First-principles data

At the ωB97X-D3(BJ) level, gaseous Ru(NMe2)⁻ (triplet, anion of: (dimethylamido)ruthenium) shows a Hirshfeld partial charge on ruthenium of -0.53 e, a Hirshfeld group charge q(NMe₂) of -0.48 e, a Hirshfeld spin population ρ_spin(Ru) of 1.85 and a Hirshfeld spin pop. on NMe2 of 0.15.
According to ωB97X-D3(BJ), gaseous RuI3⁻ (quintet, anion of: ruthenium triiodide) has a Hirshfeld partial charge on ruthenium of 0.18 e, a q_Hirshfeld per I atom of -0.39 e, a Hirshfeld spin population ρ_spin(Ru) of 3.16 and an unpaired spin population on each iodine from Hirshfeld analysis of 0.28.
According to ωB97X-D3(BJ), gaseous RuI2(CO)3⁺ (doublet, rearranged, cation of: tricarbonyldiiodoruthenium) has a Hirshfeld partial charge on ruthenium of 0.36 e, a q_Hirshfeld per I atom of 0.13 e, a Hirshfeld spin population ρ_spin(Ru) of 0.02 and an unpaired spin population on each iodine from Hirshfeld analysis of 0.49.
According to ωB97X-D3(BJ), gaseous RuH(CO)3⁺ (singlet, cation of: tricarbonylhydridoruthenium) has a Hirshfeld partial charge on ruthenium of 0.53 e, a Hirshfeld partial charge on hydrogen of 0.00 e, a minimum Hirshfeld charge on a single CO ligand of 0.13 e and a max. signed Hirshfeld charge on one CO ligand of 0.17 e.
According to ωB97X-D3(BJ), gaseous Ru(CO)4(NH3)⁺ (doublet, cation of: amminetetracarbonylruthenium) has a Hirshfeld partial charge on ruthenium of 0.31 e, a minimum Hirshfeld charge on a single CO ligand of 0.08 e, a max. signed Hirshfeld charge on one CO ligand of 0.10 e, a Hirshfeld charge of the ammine ligand of 0.32 e, a Hirshfeld spin population ρ_spin(Ru) of 0.68 and a lowest Hirshfeld spin population among the carbonyl ligands of 0.06.
At the ωB97X-D3(BJ) level, gaseous Ru(NMe2)3⁺ (singlet, cation of: tris(dimethylamido)ruthenium) shows a Hirshfeld partial charge on ruthenium of 0.56 e, a q_min (Hirshfeld, one NMe2 ligand) of 0.14 e and a most positive Hirshfeld fragment charge of a dimethylamido (NMe2) ligand of 0.17 e.
According to ωB97X-D3(BJ), gaseous Ru(OH)3⁻ (singlet, anion of: trihydroxoruthenium) (remark: a ground state's spin is unsure) has a Hirshfeld partial charge on ruthenium of 0.05 e and a partial charge per OH ligand by Hirshfeld partitioning of -0.35 e.
According to ωB97X-D3(BJ), gaseous RuCp2 (name: bis(cyclopentadienyl)ruthenium) has a Hirshfeld partial charge on ruthenium of 0.30 e and a Hirshfeld charge per Cp ligand of -0.15 e.
At the ωB97X-D3(BJ) level, gaseous RuHCl⁺ (quartet, cation of: chlorohydridoruthenium) shows a Hirshfeld partial charge on ruthenium of 0.89 e, a Hirshfeld partial charge on hydrogen of 0.03 e, a Hirshfeld partial charge on chlorine of 0.08 e, a Hirshfeld spin population ρ_spin(Ru) of 2.58, a Hirshfeld spin population ρ_spin(H) of -0.03 and a Hirshfeld spin population ρ_spin(Cl) of 0.45.
At the ωB97X-D3(BJ) level, gaseous Ru(OMe)3 (name: trimethoxoruthenium) shows a Hirshfeld partial charge on ruthenium of 0.57 e, a Hirshfeld charge on each methoxy ligand of -0.19 e, a Hirshfeld spin population ρ_spin(Ru) of 0.90 and a net Hirshfeld spin per methoxy fragment of 0.03.
At the ωB97X-D3(BJ) level, gaseous RuH(PF3)3⁻ (singlet, anion of: hydridotris(trifluorophosphine)ruthenium) shows a Hirshfeld partial charge on ruthenium of -0.10 e, a Hirshfeld partial charge on hydrogen of -0.13 e, a least positive Hirshfeld charge on one trifluorophosphine ligand of -0.28 e and a most positive Hirshfeld charge on one trifluorophosphine ligand of -0.22 e.
According to ωB97X-D3(BJ), gaseous Ru(acac)⁻ (quintet, anion of: (acetylacetonato)ruthenium) has a Hirshfeld partial charge on ruthenium of -0.39 e, a Hirshfeld partial charge on the acetylacetonate (acac) group of -0.62 e, a Hirshfeld spin population ρ_spin(Ru) of 3.83 and a Hirshfeld spin population on the acetylacetonato ligand of 0.17.
According to ωB97X-D3(BJ), gaseous Ru(CO)3(OH2) (name: aquatricarbonylruthenium) has a Hirshfeld partial charge on ruthenium of 0.15 e, a minimum Hirshfeld charge on a single CO ligand of -0.14 e, a max. signed Hirshfeld charge on one CO ligand of -0.10 e and a Hirshfeld charge on the aqua ligand of 0.22 e.
According to ωB97X-D3(BJ), gaseous Ru(EtCp)Me⁺ (doublet, cation of: (ethylcyclopentadienyl)(methyl)ruthenium) has a Hirshfeld partial charge on ruthenium of 0.60 e, a net Hirshfeld charge on the ethylcyclopentadienyl (EtCp) ligand of 0.43 e, a methyl ligand charge (Hirshfeld) of -0.02 e, a Hirshfeld spin population ρ_spin(Ru) of 0.82, a Hirshfeld spin population on the ethylcyclopentadienyl ligand of 0.08 and a spin population on the CH₃ ligand from Hirshfeld analysis of 0.10.
According to ωB97X-D3(BJ), gaseous RuMeCl2⁺ (triplet, cation of: dichloro(methyl)ruthenium) (remark: a ground state's spin is unsure) has a Hirshfeld partial charge on ruthenium of 0.74 e, a methyl ligand charge (Hirshfeld) of 0.14 e, a q_Hirshfeld per Cl atom of 0.06 e, a Hirshfeld spin population ρ_spin(Ru) of 1.57, a spin population on the CH₃ ligand from Hirshfeld analysis of -0.03 and an unpaired spin population on each chlorine from Hirshfeld analysis of 0.23.
According to ωB97X-D3(BJ), gaseous Ru(EtCp)Me (name: (ethylcyclopentadienyl)(methyl)ruthenium) has a Hirshfeld partial charge on ruthenium of 0.36 e, a net Hirshfeld charge on the ethylcyclopentadienyl (EtCp) ligand of -0.10 e and a methyl ligand charge (Hirshfeld) of -0.26 e.